Calculated properties

* NaHgF$_3$ (11$\bar{2}$0) surface (space group R3c), 11.7 Å thick film: r2SCAN+D3(BJ)-ATM surface energy 0.44 J/m2
* ScNiAl (10$\bar{1}$0) surface (space group P$\bar{6}$2m), 11.8 Å thick film: MACE-MPA-0 (machine-learned potential) surface energy 1.57 J/m2
* MgAg2Cu (space group I4/mmm), (100) surface, 4.0 Å film: PET-MAD-S 1.6 (machine-learned potential) surface energy 1.06 J/m2
* NaTl$_2$CrCl$_6$ (10$\bar{1}$0) surface (space group P$\bar{3}$m1), 11.9 Å thick film: CHGNet 0.3.0 (machine-learned potential) surface energy 0.04 J/m2
* KAsF6 (space group C2/m), (001) surface, 8.4 Å film: SevenNet-0 (machine-learned potential) surface energy 0.00 J/m2
* Ru$_3$NiAl$_6$ (010) surface (space group Amm2), 8.6 Å thick film: LDA (remark: doubtful: it includes the strain energy of another functional's geometry) surface energy 2.18 J/m2
* PtAu$_4$Ag$_4$ (100) surface (space group I4/mmm), 8.5 Å thick film: HSE06 (remark: doubtful: it includes the strain energy of another functional's geometry) surface energy 1.00 J/m2
* monoclinic ZrO2 (space group P21/c), (110) surface, 10.9 Å film: MACE-MPA-0 (machine-learned potential) surface energy 1.10 J/m2 [lab value: ZrO2 (monoclinic, P21/c): mean surface energy = 3.4 J/m² (surface enthalpy, anhydrous surface, averaged over facets, calorimetry on nanoparticles)]